{"formula": "Mg4SSe3", "sg": "P-6m2", "case": "(11-20) surface, 4.5 Å film", "xc": "HSE06@PBE", "ionization potential (IP) [eV]": 6.5}
{"formula": "monoclinic indium(II) selenide", "case": "2D sheet, 1-layer slab", "xc": "PBE+D3", "ionization potential (IP) [eV]": 5.4}
{"formula": "barium monotelluride", "case": "(110) slab, thickness ≈ 10 Å", "xc": "DFT (LDA)", "ionization potential (IP) [eV]": 4.2}
{"formula": "ScSbSeTe2", "sg": "R3m, no. 160", "case": "2D sheet, 3-layer-thick film", "xc": "r²SCAN+D3(BJ)", "remark": "doubtful", "ionization potential (IP) [eV]": 4.1}